Simulation summary

BSE on r2SCAN run on Dy3BiO3 (C2/m), element: O, site: O2 finished: E_CBM − E_peak for the first O K-edge XANES peak (BSE) = -1.2 eV, oxygen K-edge XANES linear dichroic signal = 1.81 Mb